PBEsol on r2SCAN+rVV10 geometries predicts that a freestanding (110)-oriented monoclinic Hf0.5Zr0.5O2 (P21/c) thin film with a thickness of 8 cation layers (Hf and Zr in alternate planes, with 1 HF taken up on each face per 38 Å² cell) (remark: not checked against measurements) has a surface energy (mean of both faces, relative to the crystal and free HF at 0 K) of 0.49 J/m2, an energy relative to the bulk monoclinic (P21/c) phase and free HF at 0 K of 145.7 meV per cation, an energy of the crystal that it was cut from relative to the bulk monoclinic (P21/c) phase of 0.1 meV per cation and an energy change from the bare film (per HF taken up, negative if favorable) of -2.293 eV.
r2SCAN ΔSCF on r2SCAN+rVV10 geometries gives a C atom (in C8H24GeO2SbSi2; bonded to 3 H and Si; one of 6 alike) of the adsorbed product of the step O-Ge(OMe)3* + Sb(SiMe3)3 → O-Ge(OMe)2(Sb(SiMe3)2)* + SiMe3(OMe) (earlier: Ge(OMe)4 binds at O-H and loses OMe as MeOH) on α-cristobalite SiO2(101) with 4.9 Q³ silanols/nm² (coverage 0.61 per nm²) (remark: not checked against measurements; the product may have lower forms; less sure, as electrons probably drifted into a level that the hole pulls down) a core-level C 1s binding-energy shift (relative to C bonded to 3 H and Si in gaseous Sb(SiMe3)3) of 0.16 eV and a final-state (screening) part of the C 1s shift (relative to C bonded to 3 H and Si in gaseous Sb(SiMe3)3) of -0.59 eV.